When titanium cluster containing 5 atoms, supported on silver(111) (lowest-energy geometry found, no chemical reaction with the support) is calculated with PBEsol (remark: the same calculation in r2SCAN+rVV10 missed its lab check), the cluster binding energy per atom vs. separated adatoms on the surface (positive = bound) is 1.27 eV, the energy required to detach a single atom from the cluster onto the bare surface as an isolated adatom is 1.59 eV, the formation energy per atom relative to the bulk metal is 1.46 eV, the Eb/n relative to isolated gas-phase atoms (positive = bound) is 4.36 eV and the fragmentation energy into adsorbed clusters of 3 and 2 atoms is 1.65 eV. When monolayer MoSe2 with an adsorbed Sn_6 cluster (lowest-energy geometry found, no chemical reaction with the support) is calculated with rev-vdW-DF2 (remark: the same calculation in r2SCAN+rVV10 missed its lab check), the cluster binding energy per atom vs. separated adatoms on the surface (positive = bound) is 1.66 eV, the energy required to detach a single atom from the cluster onto the bare surface as an isolated adatom is 2.29 eV, the fragmentation energy into adsorbed clusters of 4 and 2 atoms is 2.58 eV and the fragmentation energy into adsorbed clusters of 3 and 3 atoms is 2.95 eV. We ran PBEsol on a 6-atom Mn cluster on a free monolayer of MoS2, with one top S in 16 missing (lowest form found, unreacted with the surface) (remark: the same calculation in r2SCAN+rVV10 missed its lab check; each separated part has a vacancy of its own; the program warned about an electronic state; a cluster changed between flat and heaped in this method; its magnetic state differs between methods; the flat form isn't level) and found that its cluster binding energy per atom vs. separated adatoms on the surface (positive = bound) is -0.74 eV and its fragmentation energy into adsorbed clusters of 4 and 2 atoms is 0.28 eV. When a 5-atom Au cluster on β-Si3N4(10-10) with 4.5 NH2 and 4.5 NH per nm² (lowest form found, unreacted with the surface) is calculated with rev-vdW-DF2 (remark: the same calculation in r2SCAN+rVV10 missed its lab check; may include a change of the surface itself), the cluster binding energy per atom vs. separated adatoms on the surface (positive = bound) is 1.22 eV and the energy required to detach a single atom from the cluster onto the bare surface as an isolated adatom is 0.75 eV. When Al_4/CoSi2(111) (bare, Si-Co-Si-terminated) (lowest-energy geometry found, no chemical reaction with the support) is calculated with RPBE (remark: the same calculation in r2SCAN+rVV10 missed its lab check; the flat form isn't level), the cluster binding energy per atom vs. separated adatoms on the surface (positive = bound) is -0.29 eV, the energy required to detach a single atom from the cluster onto the bare surface as an isolated adatom is 0.09 eV, the formation energy per atom relative to the bulk metal is -0.36 eV, the Eb/n relative to isolated gas-phase atoms (positive = bound) is 3.52 eV and the fragmentation energy into adsorbed clusters of 2 and 2 atoms is 1.15 eV. When Pt_4/TiO2(110) (rutile, clean surface) (lowest-energy geometry found, no chemical reaction with the support) is calculated with HSE06+D3(BJ)//r2SCAN+rVV10 (remark: the same calculation in r2SCAN+rVV10 missed its lab check; depends on the slab's thickness), the cluster binding energy per atom vs. separated adatoms on the surface (positive = bound) is 1.44 eV, the Eb/n relative to isolated gas-phase atoms (positive = bound) is 3.72 eV and the fragmentation energy into adsorbed clusters of 2 and 2 atoms is 2.66 eV. When Mn_5 on θ-TaN(0001) terminated by 1 ML NH at the next N sites (lowest-energy geometry found, no chemical reaction with the support) is calculated with r2SCAN+rVV10 (remark: this method missed its lab check; rests on an intact structure that is metastable against reacting with the surface; the program warned about an electronic state; the slab's magnetism may be an artefact; an idealized termination; the flat form isn't level), the cluster binding energy per atom vs. separated adatoms on the surface (positive = bound) is -0.37 eV, the energy required to detach a single atom from the cluster onto the bare surface as an isolated adatom is -0.74 eV, the Eb/n relative to isolated gas-phase atoms (positive = bound) is 2.26 eV and the fragmentation energy into adsorbed clusters of 3 and 2 atoms is 0.14 eV. We ran r2SCAN+rVV10 on Ru_4 on α-cristobalite SiO2(101) with 4.9 Cl/nm² (lowest-energy geometry found, no chemical reaction with the support) (remark: this method missed its lab check; may include a change of the surface itself; rests on an intact structure that is metastable against reacting with the surface) and found that its cluster binding energy per atom vs. separated adatoms on the surface (positive = bound) is 2.10 eV, its energy required to detach a single atom from the cluster onto the bare surface as an isolated adatom is 3.48 eV, its formation energy per atom relative to the bulk metal is 3.66 eV, its Eb/n relative to isolated gas-phase atoms (positive = bound) is 3.01 eV and its fragmentation energy into adsorbed clusters of 2 and 2 atoms is 4.87 eV. We ran r2SCAN+rVV10 on a 2-atom Rh cluster on bare monoclinic ZrO2(-111) (lowest form found, unreacted with the surface) (remark: this method missed its lab check; rests on an intact structure that is metastable against reacting with the surface) and found that its cluster binding energy per atom vs. separated adatoms on the surface (positive = bound) is 0.66 eV and its energy required to detach a single atom from the cluster onto the bare surface as an isolated adatom is 1.32 eV. We ran HSE06+D3(BJ)//r2SCAN+rVV10 on the Bi_4 cluster on H-terminated 4H-SiC(0001) (one H per top-layer Si atom) (lowest-energy geometry found, no chemical reaction with the support) (remark: the same calculation in r2SCAN+rVV10 missed its lab check; rests on an intact structure that is metastable against reacting with the surface) and found that its cluster binding energy per atom vs. separated adatoms on the surface (positive = bound) is 1.97 eV. When a 2-atom Zn cluster on bare TaC(100) (lowest form found, unreacted with the surface) is calculated with RPBE (remark: the same calculation in r2SCAN+rVV10 missed its lab check), the cluster binding energy per atom vs. separated adatoms on the surface (positive = bound) is 0.18 eV, the energy required to detach a single atom from the cluster onto the bare surface as an isolated adatom is 0.35 eV, the formation energy per atom relative to the bulk metal is 0.47 eV and the Eb/n relative to isolated gas-phase atoms (positive = bound) is 0.27 eV. We ran HSE06+D3(BJ)//r2SCAN+rVV10 on a 4-atom cobalt nucleus on the clean GaN(10-10) surface (lowest-energy geometry found, no chemical reaction with the support) (remark: the same calculation in r2SCAN+rVV10 missed its lab check; the intact adatom is only metastable; the flat form isn't level) and found that its cluster binding energy per atom vs. separated adatoms on the surface (positive = bound) is 0.33 eV.